When neutral oxygen in an interstitial position (O(i)) in Ga1 In1 S2 (R3m) (28-atom cell, chemical potentials of the pure elements) is calculated with LDA (remark: doubtful: it includes the strain energy of another functional's geometry), the formation energy is -0.96 eV.